Ba₂GeSe₄ (space group #11), Fe at the Ge position (FeGe), 1-in-4 replacement | GGA-PBEsol | substitutional energy: 0.9 eV